Relaxed structures from a DFT study of Mn substituting for Si at the Σ3 (112)[1-10] symmetric tilt grain boundary in fluorite CoSi2

They can include metastable forms and reference structures, such as a clean host or a free molecule. Learned potentials proposed many of the starting structures, and made any amorphous part.

A periodic cell (Co66MnSi131, net moment 3 μB), relaxed in r2SCAN with the first 27 atoms held:
198
Lattice="11.276 0 0 0 9.2068 0 0 0 24.1439" pbc="T T T"
Si 0.94 2.665 0.966
Si 4.698 2.665 0.966
Si 8.457 2.665 0.966
Co 0.94 4.941 1.145
Co 4.698 4.941 1.145
Co 8.457 4.941 1.145
Si 0.94 7.253 1.174
Si 4.698 7.253 1.174
Si 8.457 7.253 1.174
Si 0.94 2.049 22.768
Si 4.698 2.049 22.768
Si 8.457 2.049 22.768
Si 0.94 6.707 22.861
Si 4.698 6.707 22.861
Si 8.457 6.707 22.861
Co 0.94 4.336 22.952
Co 4.698 4.336 22.952
Co 8.457 4.336 22.952
Si 2.819 5.311 23.992
Si 6.578 5.311 23.992
Si 10.336 5.311 23.992
Co 2.819 7.699 24.004
Co 6.578 7.699 24.004
Co 10.336 7.699 24.004
Si 2.819 0.884 24.141
Si 6.578 0.884 24.141
Si 10.336 0.884 24.141
Co 6.578 1.85 2.009
Co 2.82 1.855 2.001
Co 10.336 1.855 2.001
Si 2.818 8.726 2.094
Si 6.577 8.723 2.093
Si 10.336 8.726 2.094
Si 2.818 4.182 2.214
Si 6.578 4.174 2.204
Si 10.337 4.182 2.214
Si 0.939 1.133 3.19
Si 4.695 1.139 3.206
Si 8.46 1.139 3.207
Co 0.939 8.052 3.25
Co 4.695 8.057 3.248
Co 8.459 8.057 3.248
Si 0.939 5.72 3.263
Si 4.691 5.72 3.266
Si 8.464 5.72 3.266
Si 2.815 2.629 4.252
Si 6.577 2.627 4.266
Si 10.34 2.629 4.252
Co 6.578 4.945 4.333
Si 6.577 7.261 4.34
Co 2.81 4.95 4.358
Co 10.345 4.95 4.358
Si 2.818 7.264 4.355
Si 10.336 7.264 4.355
Co 0.94 1.879 5.349
Co 4.683 1.892 5.38
Co 8.473 1.893 5.38
Si 0.94 4.196 5.439
Si 4.702 4.194 5.413
Si 8.454 4.194 5.413
Si 0.939 8.791 5.415
Si 4.691 8.794 5.415
Si 8.464 8.794 5.416
Si 6.578 1.132 6.448
Si 2.816 1.131 6.496
Si 10.339 1.131 6.496
Si 2.804 5.73 6.514
Si 6.577 5.747 6.481
Si 10.348 5.73 6.514
Co 2.811 8.036 6.532
Co 6.577 8.044 6.507
Co 10.344 8.036 6.532
Si 0.936 2.615 7.462
Si 4.681 2.667 7.553
Si 8.469 2.667 7.553
Co 4.724 4.99 7.575
Co 8.429 4.991 7.576
Si 0.939 7.239 7.604
Si 4.704 7.282 7.602
Si 8.45 7.282 7.602
Co 0.939 4.907 7.672
Co 6.575 1.902 8.618
Si 2.914 4.242 8.625
Si 10.239 4.243 8.626
Si 6.575 8.805 8.646
Co 2.758 1.948 8.72
Co 10.392 1.949 8.721
Si 6.577 4.195 8.655
Si 2.812 8.818 8.668
Si 10.337 8.818 8.668
Si 4.685 1.139 9.669
Si 8.466 1.139 9.671
Si 4.714 5.686 9.748
Si 8.435 5.685 9.748
Si 0.937 1.003 9.813
Si 0.936 5.775 9.796
Co 0.936 8.013 9.809
Co 4.702 8.068 9.826
Co 8.447 8.069 9.826
Mn 0.937 3.409 9.911
Si 2.831 7.198 10.711
Si 6.575 7.184 10.699
Si 10.318 7.198 10.712
Si 6.575 2.511 10.79
Co 2.863 4.922 10.829
Co 10.286 4.922 10.829
Co 6.574 4.887 10.862
Si 2.906 2.537 10.985
Si 10.243 2.536 10.984
Si 4.749 3.921 11.921
Si 8.401 3.923 11.919
Co 4.754 1.475 11.969
Co 8.396 1.477 11.97
Co 0.937 1.687 12.046
Si 0.936 8.513 12.015
Si 4.698 8.318 12.071
Si 8.451 8.319 12.071
Si 2.79 6.453 13.01
Si 6.574 6.549 13.033
Si 10.357 6.455 13.01
Co 2.73 4.127 13.101
Co 10.422 4.128 13.1
Si 2.862 1.875 13.297
Si 10.287 1.875 13.297
Si 6.574 1.971 13.283
Co 6.576 4.292 13.252
Co 0.936 7.384 14.02
Co 4.673 7.306 14.061
Co 8.475 7.307 14.062
Si 4.714 0.434 14.192
Si 8.435 0.435 14.192
Si 0.936 0.476 14.206
Si 0.937 5.022 14.205
Si 4.614 4.982 14.236
Si 8.537 4.983 14.236
Si 2.812 8.039 15.245
Si 6.575 8.037 15.246
Si 10.338 8.04 15.244
Co 6.574 1.13 15.337
Si 2.808 3.458 15.305
Si 6.575 3.474 15.349
Si 10.343 3.458 15.305
Co 2.826 1.112 15.35
Co 10.323 1.113 15.35
Si 0.938 6.56 16.277
Si 4.695 6.55 16.312
Si 8.456 6.55 16.312
Si 0.937 1.935 16.426
Si 4.697 1.931 16.433
Si 8.453 1.931 16.433
Co 4.676 4.239 16.386
Co 8.475 4.239 16.386
Co 0.937 4.252 16.37
Co 2.812 7.3 17.409
Co 6.576 7.302 17.412
Co 10.339 7.3 17.409
Si 2.818 0.398 17.511
Si 6.576 0.401 17.502
Si 10.334 0.399 17.511
Si 2.808 5.002 17.478
Si 6.575 4.996 17.471
Si 10.342 5.002 17.478
Si 0.938 8.077 18.507
Si 4.694 8.073 18.507
Si 8.457 8.073 18.507
Co 0.938 1.179 18.598
Co 4.697 1.173 18.602
Co 8.454 1.173 18.602
Si 0.939 3.482 18.556
Si 4.696 3.479 18.564
Si 8.457 3.479 18.563
Si 2.818 6.539 19.593
Si 6.578 6.537 19.593
Si 10.337 6.54 19.593
Si 2.818 1.943 19.683
Si 6.575 1.942 19.683
Si 10.333 1.944 19.684
Co 2.816 4.235 19.663
Co 6.577 4.233 19.661
Co 10.338 4.235 19.662
Si 0.94 0.418 20.732
Si 4.699 0.416 20.735
Si 8.457 0.416 20.735
Si 0.939 5.022 20.732
Si 4.698 5.02 20.73
Si 8.456 5.02 20.73
Co 0.941 7.316 20.681
Co 4.699 7.312 20.681
Co 8.458 7.313 20.681
Si 2.821 8.09 21.712
Si 6.579 8.089 21.712
Si 10.337 8.09 21.712
Si 2.819 3.566 21.829
Si 6.578 3.566 21.829
Si 10.337 3.566 21.829
Co 2.819 1.165 21.914
Co 6.578 1.165 21.914
Co 10.337 1.165 21.914

A periodic cell (Co66MnSi131, net moment 3.4 μB), relaxed in r2SCAN with the first 27 atoms held:
198
Lattice="11.276 0 0 0 9.2068 0 0 0 24.1439" pbc="T T T"
Si 0.94 2.665 0.966
Si 4.698 2.665 0.966
Si 8.457 2.665 0.966
Co 0.94 4.941 1.145
Co 4.698 4.941 1.145
Co 8.457 4.941 1.145
Si 0.94 7.253 1.174
Si 4.698 7.253 1.174
Si 8.457 7.253 1.174
Si 0.94 2.049 22.768
Si 4.698 2.049 22.768
Si 8.457 2.049 22.768
Si 0.94 6.707 22.861
Si 4.698 6.707 22.861
Si 8.457 6.707 22.861
Co 0.94 4.336 22.952
Co 4.698 4.336 22.952
Co 8.457 4.336 22.952
Si 2.819 5.311 23.992
Si 6.578 5.311 23.992
Si 10.336 5.311 23.992
Co 2.819 7.699 24.004
Co 6.578 7.699 24.004
Co 10.336 7.699 24.004
Si 2.819 0.884 24.141
Si 6.578 0.884 24.141
Si 10.336 0.884 24.141
Co 2.818 1.852 2.001
Co 6.577 1.851 2.001
Co 10.337 1.852 2.001
Si 2.819 8.724 2.093
Si 6.577 8.723 2.091
Si 10.335 8.724 2.093
Si 2.818 4.176 2.208
Si 6.578 4.176 2.206
Si 10.337 4.176 2.207
Si 0.939 1.131 3.197
Si 4.697 1.133 3.193
Si 8.457 1.133 3.193
Co 0.939 8.052 3.243
Co 4.698 8.053 3.243
Co 8.455 8.053 3.243
Si 0.94 5.715 3.268
Si 4.697 5.716 3.266
Si 8.458 5.716 3.267
Si 2.817 2.623 4.254
Si 6.577 2.625 4.251
Si 10.339 2.623 4.254
Co 2.818 4.937 4.345
Co 6.577 4.94 4.344
Co 10.338 4.936 4.345
Si 2.817 7.249 4.34
Si 10.335 7.249 4.34
Si 6.576 7.254 4.344
Co 0.94 1.877 5.364
Co 4.697 1.884 5.356
Co 8.459 1.885 5.356
Si 0.94 4.173 5.425
Si 4.697 4.183 5.42
Si 8.458 4.184 5.42
Si 0.94 8.782 5.412
Si 4.701 8.787 5.411
Si 8.456 8.787 5.41
Si 6.578 1.118 6.441
Si 2.822 1.12 6.458
Si 10.333 1.121 6.458
Si 2.817 5.718 6.506
Si 6.577 5.724 6.503
Si 10.337 5.719 6.506
Co 2.824 8.022 6.502
Co 6.578 8.023 6.513
Co 10.332 8.022 6.502
Si 4.688 2.659 7.534
Si 8.463 2.659 7.534
Si 0.938 2.633 7.565
Co 0.939 4.948 7.591
Co 4.702 4.968 7.593
Co 8.453 4.969 7.593
Si 0.939 7.242 7.574
Si 4.695 7.264 7.607
Si 8.459 7.264 7.607
Co 2.835 1.883 8.646
Co 6.576 1.892 8.604
Co 10.316 1.883 8.645
Si 6.575 8.786 8.649
Si 2.825 4.181 8.663
Si 6.577 4.18 8.661
Si 10.329 4.181 8.663
Si 2.811 8.783 8.652
Si 10.341 8.783 8.652
Si 4.711 1.108 9.65
Si 8.442 1.109 9.649
Si 0.937 5.636 9.747
Si 4.713 5.657 9.748
Si 8.438 5.657 9.748
Mn 0.938 1.084 9.831
Co 0.937 7.952 9.782
Co 4.709 8.04 9.835
Co 8.441 8.041 9.836
Si 2.82 7.173 10.69
Si 6.575 7.16 10.704
Si 10.33 7.173 10.69
Si 2.842 2.525 10.837
Si 6.577 2.505 10.781
Si 10.311 2.525 10.836
Co 2.859 4.899 10.868
Co 6.575 4.868 10.879
Co 10.291 4.899 10.868
Si 0.937 4.05 11.789
Co 4.745 1.481 11.948
Co 8.41 1.48 11.947
Si 4.706 3.884 11.931
Si 8.446 3.884 11.932
Si 0.938 8.477 12.001
Co 0.94 1.727 12.124
Si 4.688 8.323 12.067
Si 8.463 8.323 12.067
Si 2.811 6.514 13.027
Si 6.575 6.539 13.039
Si 10.339 6.516 13.027
Co 2.768 4.206 13.189
Co 10.383 4.21 13.191
Co 6.576 4.271 13.227
Si 2.904 1.917 13.283
Si 10.249 1.92 13.283
Si 6.577 1.959 13.268
Co 0.937 7.396 14.022
Co 4.686 7.333 14.069
Co 8.463 7.334 14.069
Si 0.938 0.502 14.202
Si 4.715 0.453 14.187
Si 8.437 0.454 14.187
Si 4.668 5.013 14.267
Si 8.484 5.014 14.268
Si 0.938 5.064 14.271
Co 2.836 1.143 15.348
Co 6.576 1.149 15.336
Co 10.316 1.144 15.348
Si 2.817 3.482 15.341
Si 6.576 3.49 15.346
Si 10.335 3.483 15.342
Si 2.813 8.07 15.251
Si 6.576 8.06 15.257
Si 10.339 8.071 15.251
Si 0.938 6.592 16.3
Si 4.697 6.574 16.321
Si 8.455 6.575 16.321
Si 0.938 1.953 16.424
Si 4.703 1.954 16.437
Si 8.449 1.954 16.437
Co 0.938 4.274 16.404
Co 4.691 4.263 16.413
Co 8.461 4.264 16.413
Co 2.815 7.322 17.416
Co 6.576 7.322 17.422
Co 10.338 7.322 17.415
Si 2.821 0.419 17.508
Si 6.577 0.418 17.503
Si 10.333 0.42 17.508
Si 2.816 5.021 17.492
Si 6.576 5.019 17.488
Si 10.336 5.021 17.492
Si 0.938 8.093 18.514
Si 4.695 8.089 18.514
Si 8.457 8.089 18.514
Co 0.938 1.19 18.596
Co 4.699 1.187 18.603
Co 8.453 1.188 18.604
Si 0.939 3.492 18.572
Si 4.697 3.49 18.579
Si 8.456 3.491 18.579
Si 6.578 6.55 19.599
Si 2.819 6.552 19.598
Si 10.337 6.552 19.597
Si 2.818 1.955 19.684
Si 6.576 1.954 19.688
Si 10.335 1.955 19.684
Co 2.817 4.247 19.672
Co 6.577 4.244 19.673
Co 10.337 4.247 19.672
Si 0.941 0.426 20.73
Si 4.699 0.424 20.735
Si 8.458 0.423 20.735
Si 0.939 5.032 20.738
Si 4.697 5.031 20.737
Si 8.456 5.03 20.737
Co 0.94 7.324 20.684
Co 4.699 7.323 20.685
Co 8.458 7.322 20.685
Si 2.82 8.097 21.716
Si 6.579 8.096 21.716
Si 10.338 8.097 21.716
Si 2.819 3.571 21.834
Si 6.578 3.57 21.835
Si 10.337 3.57 21.834
Co 2.819 1.171 21.911
Co 6.578 1.169 21.915
Co 10.337 1.171 21.912

A periodic cell (Co66MnSi131, net moment 3.5 μB), relaxed in r2SCAN with the first 27 atoms held:
198
Lattice="11.276 0 0 0 9.2068 0 0 0 24.1439" pbc="T T T"
Si 0.94 2.665 0.966
Si 4.698 2.665 0.966
Si 8.457 2.665 0.966
Co 0.94 4.941 1.145
Co 4.698 4.941 1.145
Co 8.457 4.941 1.145
Si 0.94 7.253 1.174
Si 4.698 7.253 1.174
Si 8.457 7.253 1.174
Si 0.94 2.049 22.768
Si 4.698 2.049 22.768
Si 8.457 2.049 22.768
Si 0.94 6.707 22.861
Si 4.698 6.707 22.861
Si 8.457 6.707 22.861
Co 0.94 4.336 22.952
Co 4.698 4.336 22.952
Co 8.457 4.336 22.952
Si 2.819 5.311 23.992
Si 6.578 5.311 23.992
Si 10.336 5.311 23.992
Co 2.819 7.699 24.004
Co 6.578 7.699 24.004
Co 10.336 7.699 24.004
Si 2.819 0.884 24.141
Si 6.578 0.884 24.141
Si 10.336 0.884 24.141
Co 2.817 1.857 2.005
Co 6.58 1.856 2.005
Co 10.338 1.856 2.005
Si 2.823 8.729 2.089
Si 6.578 8.729 2.088
Si 10.337 8.729 2.088
Si 2.819 4.183 2.21
Si 6.579 4.183 2.208
Si 10.338 4.18 2.207
Si 0.941 1.145 3.212
Si 4.699 1.144 3.197
Si 8.461 1.146 3.206
Co 0.944 8.065 3.24
Co 4.702 8.063 3.243
Co 8.454 8.066 3.239
Si 0.945 5.727 3.261
Si 4.702 5.728 3.264
Si 8.46 5.728 3.262
Si 2.819 2.641 4.257
Si 6.591 2.642 4.258
Si 10.346 2.641 4.256
Co 2.822 4.957 4.346
Co 6.583 4.959 4.343
Co 10.341 4.953 4.34
Si 2.823 7.269 4.339
Si 6.581 7.272 4.347
Si 10.337 7.263 4.321
Co 0.944 1.91 5.385
Co 4.705 1.91 5.353
Co 8.475 1.911 5.376
Si 0.944 4.204 5.422
Si 4.705 4.21 5.419
Si 8.462 4.21 5.421
Si 0.951 8.812 5.402
Si 4.713 8.814 5.408
Si 8.456 8.813 5.398
Si 2.833 1.154 6.467
Si 6.581 1.151 6.45
Si 10.348 1.156 6.483
Si 6.592 5.748 6.5
Si 10.344 5.744 6.493
Si 2.824 5.751 6.504
Co 10.333 8.044 6.464
Co 2.835 8.057 6.497
Co 6.588 8.05 6.518
Si 4.714 2.702 7.527
Si 8.485 2.688 7.55
Si 0.946 2.671 7.579
Co 0.942 4.979 7.591
Co 4.714 5.008 7.587
Co 8.471 4.989 7.597
Si 0.949 7.284 7.555
Si 4.701 7.297 7.599
Si 8.464 7.285 7.598
Co 2.865 1.943 8.647
Co 6.578 1.933 8.62
Si 2.833 8.829 8.642
Si 6.583 8.823 8.649
Si 10.321 8.793 8.55
Co 10.356 1.886 8.726
Si 2.838 4.236 8.658
Si 6.583 4.227 8.664
Si 10.344 4.218 8.668
Si 8.401 1.168 9.642
Si 4.715 1.147 9.684
Si 4.709 5.732 9.742
Si 8.448 5.738 9.738
Si 0.95 5.751 9.716
Co 0.918 8.081 9.699
Si 1.087 1.172 9.759
Co 4.71 8.081 9.824
Co 8.49 8.103 9.837
Si 6.594 7.232 10.704
Si 2.759 7.279 10.715
Si 2.862 2.61 10.84
Si 6.572 2.563 10.803
Si 10.298 2.754 10.831
Co 2.866 4.979 10.846
Si 10.425 7.195 10.764
Co 6.586 4.934 10.87
Co 10.274 4.996 10.878
Mn 10.453 0.348 10.963
Si 0.945 4.201 11.716
Si 8.41 3.948 11.934
Si 4.716 3.99 11.889
Co 8.449 1.522 11.951
Co 4.721 1.57 11.972
Co 0.904 1.977 11.996
Si 4.677 8.392 12.055
Si 8.479 8.354 12.098
Si 2.765 6.497 13.033
Si 6.559 6.555 13.026
Co 2.728 4.123 13.13
Co 10.419 4.072 13.142
Si 10.358 6.426 13.091
Si 2.824 1.828 13.249
Co 6.555 4.302 13.233
Si 10.296 1.81 13.282
Si 6.594 1.964 13.266
Co 4.676 7.344 14.047
Si 0.923 0.359 14.1
Co 8.453 7.315 14.068
Si 8.412 0.437 14.231
Si 4.707 0.46 14.184
Si 4.619 5.016 14.242
Co 0.928 7.255 14.193
Si 0.934 4.982 14.284
Si 8.504 4.99 14.252
Co 2.814 1.107 15.333
Co 6.56 1.144 15.339
Si 2.806 3.435 15.313
Si 10.328 3.426 15.334
Si 6.563 3.483 15.336
Si 2.805 8.037 15.26
Si 6.563 8.049 15.257
Si 10.332 8.028 15.266
Co 10.311 1.094 15.355
Si 4.688 6.56 16.306
Si 8.446 6.55 16.322
Si 0.928 1.881 16.399
Si 4.678 1.933 16.428
Si 8.447 1.926 16.437
Co 0.931 4.198 16.405
Co 4.67 4.247 16.385
Co 8.458 4.237 16.392
Si 0.931 6.522 16.358
Co 2.819 7.288 17.433
Co 6.566 7.304 17.416
Co 10.322 7.285 17.438
Si 2.813 0.389 17.498
Si 6.568 0.405 17.501
Si 10.327 0.384 17.514
Si 2.799 4.989 17.485
Si 6.565 4.998 17.472
Si 10.335 4.986 17.485
Si 0.933 8.065 18.513
Si 4.693 8.076 18.514
Si 8.444 8.074 18.513
Co 0.934 1.161 18.597
Co 4.689 1.174 18.598
Co 8.447 1.171 18.604
Si 0.933 3.456 18.58
Si 4.69 3.478 18.562
Si 8.451 3.476 18.568
Si 2.816 6.532 19.606
Si 6.574 6.536 19.596
Si 10.332 6.529 19.61
Si 2.812 1.938 19.681
Si 6.569 1.942 19.681
Si 10.331 1.936 19.683
Co 2.812 4.229 19.669
Co 6.571 4.232 19.662
Co 10.333 4.227 19.67
Si 0.939 0.413 20.734
Si 4.696 0.416 20.734
Si 8.455 0.415 20.737
Si 0.936 5.016 20.736
Si 4.694 5.019 20.731
Si 8.451 5.018 20.731
Co 0.938 7.31 20.685
Co 4.698 7.313 20.685
Co 8.453 7.312 20.685
Si 2.819 8.089 21.715
Si 6.576 8.091 21.715
Si 10.335 8.089 21.714
Si 2.818 3.564 21.833
Si 6.577 3.566 21.83
Si 10.335 3.564 21.834
Co 2.817 1.165 21.913
Co 6.577 1.167 21.913
Co 10.337 1.164 21.913

A slab (Co66MnSi131, net moment 2.1 μB), relaxed in r2SCAN with the first 27 atoms held:
198
Lattice="11.276 0 0 0 9.2068 0 0 0 36.63" pbc="T T F"
Si 0.942 2.056 15.955
Si 4.701 2.056 15.955
Si 8.459 2.056 15.955
Co 0.942 4.343 16.138
Co 4.701 4.343 16.138
Co 8.459 4.343 16.138
Si 0.942 6.712 16.061
Si 4.701 6.712 16.061
Si 8.459 6.712 16.061
Si 2.821 5.323 17.182
Si 6.58 5.323 17.182
Si 10.339 5.323 17.182
Co 2.821 7.716 17.198
Co 6.58 7.716 17.198
Co 10.339 7.716 17.198
Si 2.821 0.9 17.333
Si 6.58 0.9 17.333
Si 10.339 0.9 17.333
Si 0.942 2.677 18.299
Si 4.701 2.677 18.299
Si 8.459 2.677 18.299
Co 0.942 4.953 18.475
Co 4.701 4.953 18.475
Co 8.459 4.953 18.475
Si 0.942 7.269 18.515
Si 4.701 7.269 18.515
Si 8.459 7.269 18.515
Co 2.831 4.141 6.496
Co 6.59 4.141 6.496
Co 10.348 4.141 6.496
Si 2.828 6.376 6.549
Si 6.587 6.376 6.549
Si 10.345 6.376 6.549
Si 0.951 4.949 7.436
Si 4.709 4.949 7.436
Si 8.468 4.949 7.436
Co 0.949 7.262 7.412
Co 4.707 7.262 7.412
Co 8.466 7.262 7.412
Si 0.946 0.347 7.507
Si 4.704 0.347 7.507
Si 8.463 0.348 7.507
Co 2.826 1.195 8.455
Co 6.585 1.195 8.455
Co 10.343 1.195 8.455
Si 2.828 8.095 8.473
Si 6.587 8.095 8.473
Si 10.345 8.095 8.473
Si 2.823 3.446 8.588
Si 6.582 3.446 8.587
Si 10.34 3.446 8.588
Si 0.947 1.936 9.591
Si 4.705 1.936 9.591
Si 8.464 1.936 9.591
Co 0.946 4.244 9.637
Co 4.704 4.244 9.637
Co 8.463 4.244 9.636
Si 0.945 6.536 9.575
Si 4.704 6.536 9.575
Si 8.462 6.536 9.575
Si 2.824 0.433 10.635
Si 6.583 0.433 10.634
Si 10.341 0.433 10.634
Co 2.825 7.327 10.639
Co 6.584 7.327 10.638
Co 10.342 7.327 10.638
Si 2.826 5.024 10.681
Si 6.584 5.024 10.681
Si 10.343 5.024 10.681
Si 0.946 8.099 11.716
Si 4.705 8.099 11.716
Si 8.463 8.099 11.717
Co 0.945 1.18 11.765
Co 4.704 1.18 11.765
Co 8.462 1.18 11.765
Si 0.942 3.475 11.793
Si 4.7 3.475 11.793
Si 8.459 3.475 11.793
Si 2.821 6.552 12.813
Si 6.58 6.552 12.812
Si 10.338 6.552 12.812
Si 2.824 1.944 12.858
Si 6.583 1.944 12.858
Si 10.341 1.944 12.858
Co 2.822 4.245 12.864
Co 6.581 4.245 12.864
Co 10.339 4.245 12.864
Si 0.942 0.434 13.914
Si 4.701 0.433 13.914
Si 8.459 0.433 13.914
Si 0.943 5.035 13.927
Si 4.702 5.035 13.927
Si 8.46 5.035 13.927
Co 0.942 7.329 13.887
Co 4.701 7.329 13.887
Co 8.459 7.329 13.887
Si 2.822 8.108 14.909
Si 6.581 8.108 14.909
Si 10.34 8.108 14.909
Si 2.821 3.575 15.026
Si 6.58 3.575 15.026
Si 10.338 3.575 15.026
Co 2.822 1.182 15.096
Co 6.58 1.181 15.096
Co 10.339 1.181 15.097
Co 2.821 1.868 19.338
Co 6.578 1.869 19.339
Co 10.341 1.869 19.338
Si 2.822 8.741 19.428
Si 6.582 8.742 19.43
Si 10.338 8.742 19.43
Si 2.821 4.19 19.54
Si 6.58 4.192 19.542
Si 10.339 4.193 19.542
Si 0.943 1.149 20.539
Si 4.699 1.149 20.539
Si 8.459 1.146 20.525
Si 0.944 5.734 20.594
Si 4.701 5.734 20.594
Si 8.46 5.733 20.595
Co 0.939 8.071 20.581
Co 4.704 8.071 20.582
Co 8.459 8.069 20.587
Si 2.824 2.643 21.592
Si 6.574 2.644 21.596
Si 10.35 2.645 21.595
Co 2.822 4.955 21.674
Co 6.576 4.962 21.677
Co 10.344 4.963 21.676
Si 2.821 7.26 21.66
Si 6.579 7.269 21.682
Si 10.339 7.27 21.682
Co 0.954 1.902 22.71
Co 4.693 1.902 22.71
Co 8.462 1.901 22.678
Si 8.46 4.197 22.738
Si 0.941 8.807 22.749
Si 4.709 8.807 22.749
Si 0.944 4.198 22.753
Si 4.699 4.197 22.753
Si 8.463 8.809 22.758
Si 2.822 1.137 23.821
Si 6.586 1.145 23.798
Si 10.335 1.145 23.798
Si 2.826 5.724 23.837
Si 6.575 5.737 23.84
Si 10.353 5.736 23.839
Co 2.824 8.025 23.806
Co 6.583 8.043 23.851
Co 10.342 8.043 23.851
Si 0.952 2.656 24.898
Si 4.7 2.656 24.898
Si 8.464 2.677 24.857
Co 0.955 4.95 24.93
Co 4.697 4.951 24.93
Co 8.464 4.973 24.897
Si 0.942 7.256 24.917
Si 4.706 7.256 24.917
Si 8.462 7.268 24.925
Si 2.825 8.751 25.909
Co 6.614 1.906 25.976
Co 10.313 1.906 25.976
Si 2.825 4.167 26.029
Si 6.595 4.215 25.999
Si 10.332 4.215 25.999
Si 6.589 8.79 26.01
Si 10.338 8.79 26.01
Co 2.825 1.83 26.057
Si 0.857 1.163 27.023
Si 4.793 1.163 27.023
Si 8.464 5.726 27.048
Si 8.463 1.165 27.081
Si 0.942 5.745 27.068
Si 4.712 5.746 27.068
Co 8.463 8.034 27.133
Co 0.983 8.075 27.102
Co 4.666 8.075 27.1
Si 6.599 2.695 28.138
Si 10.331 2.695 28.137
Si 2.828 2.735 28.22
Co 2.827 4.976 28.191
Co 6.595 4.998 28.168
Co 10.334 4.998 28.168
Si 2.823 7.14 28.171
Si 6.554 7.248 28.202
Si 10.369 7.247 28.2
Mn 2.827 0.271 28.376
Si 0.912 4.16 29.11
Si 4.741 4.159 29.111
Si 8.464 4.17 29.142
Si 8.469 8.911 29.135
Co 0.954 1.883 29.173
Co 4.702 1.881 29.174
Co 8.466 1.886 29.322
Si 5.011 8.849 29.251
Si 0.643 8.852 29.25
Si 6.539 1.341 30.249
Si 10.393 1.342 30.249
